Simulation summary

TASK on r2SCAN geometries run on cubic BN (F-43m) doped with Cd on 1.56% of the B sites (1.3×10²¹ cm⁻³), periodic array of neutral dopants, at the undoped r2SCAN lattice, no spin-orbit coupling (remark: not checked against measurements; the valence band edge is ill-defined) finished: computed lowest min.-spin in-gap IB mean energy, E − E_VBM = 0.28 eV, computed minimum energy of the lowest spin-minority impurity band in the band gap, measured from the valence band maximum = 0.07 eV, computed E_IB,top − E_VBM for the lowest minority-spin in-gap impurity band = 0.84 eV, occupancy of the lowest minority-spin impurity band in the band gap = 98 %, Cd character of the lowest minority spin in-gap impurity band = 24 %, share of the lowest minority-spin intragap impurity band carried by the host atoms adjacent to the Cd dopant = 46 %
TASK on r2SCAN geometries run on Tl-doped 3C-SiC (F-43m) with 6.25% of the C sites substituted (3.0×10²¹ cm⁻³), periodic neutral impurities, r2SCAN lattice of the undoped host, spin-orbit coupling neglected (remark: not checked against measurements; the valence band edge is ill-defined) finished: computed lowest min.-spin in-gap IB mean energy, E − E_VBM = 1.30 eV, computed minimum energy of the lowest spin-minority impurity band in the band gap, measured from the valence band maximum = 0.98 eV, computed E_IB,top − E_VBM for the lowest minority-spin in-gap impurity band = 1.87 eV, occupancy of the lowest minority-spin impurity band in the band gap = 100 %, Tl character of the lowest minority spin in-gap impurity band = 29 %, share of the lowest minority-spin intragap impurity band carried by the host atoms adjacent to the Tl dopant = 26 %
r2SCAN run on heavily Zn-doped 4H-SiC (P6_3mc) with 6.25% substitution on the Si sublattice (3.0×10²¹ cm⁻³), periodic array of neutral dopants, site beside 4 C (hexagonal), at the undoped r2SCAN lattice, site symmetry 3m, no spin-orbit coupling (remark: not checked against measurements; another form is close in energy, and other methods may prefer it; its carriers are neither clearly free nor bound; the valence band edge is ill-defined) finished: computed lowest min.-spin in-gap IB mean energy, E − E_VBM = 0.08 eV, computed minimum energy of the lowest spin-minority impurity band in the band gap, measured from the valence band maximum = -0.18 eV, computed E_IB,top − E_VBM for the lowest minority-spin in-gap impurity band = 0.87 eV, occupancy of the lowest minority-spin impurity band in the band gap = 77 %, Zn character of the lowest minority spin in-gap impurity band = 18 %, share of the lowest minority-spin intragap impurity band carried by the host atoms adjacent to the Zn dopant = 44 %
HSE06 on r2SCAN geometries run on cubic BN (F-43m) doped with Ge on 6.25% of the N sites (5.3×10²¹ cm⁻³), periodic array of neutral dopants, at the undoped r2SCAN lattice, site symmetry -43m, no spin-orbit coupling (remark: not checked against measurements; another form is close in energy, and other methods may prefer it; its carriers are neither clearly free nor bound; the valence band edge is ill-defined) finished: computed lowest min.-spin in-gap IB mean energy, E − E_VBM = 2.10 eV, computed minimum energy of the lowest spin-minority impurity band in the band gap, measured from the valence band maximum = 1.78 eV, computed E_IB,top − E_VBM for the lowest minority-spin in-gap impurity band = 2.85 eV, occupancy of the lowest minority-spin impurity band in the band gap = 89 %, Ge character of the lowest minority spin in-gap impurity band = 36 %, share of the lowest minority-spin intragap impurity band carried by the host atoms adjacent to the Ge dopant = 30 %